According to r²SCAN, orthorhombic La3Rh2Cu2Ge2Si2 (Immm, #71) has an average volume of lanthanum atoms by Bader partitioning of 21.7 Å³, an average volume of rhodium atoms by Bader partitioning of 19.2 Å³, an average volume of copper atoms by Bader partitioning of 18.1 Å³, an average volume of germanium atoms by Bader partitioning of 23.6 Å³ and an average volume of silicon atoms by Bader partitioning of 15.1 Å³.